Computed values

Formula & Symmetry & Method & 6s-projected electron count per Pb site in the occupied bands & Occupied Pb 6s band centre relative to the VBM [eV] & 6p-projected electron count per Pb site in the occupied bands & 6d-projected electron count per Np site in the occupied bands & 5f-projected electron count per Np site in the occupied bands & Occupied Np 5f band centre relative to the VBM [eV] \\
\hline
Na₂PbNpI₈ & P2/m, No. 10 & r²SCAN+U & 2.0 & -7.13 & 1.5 & 2.3 & 3.9 & -2.10 \\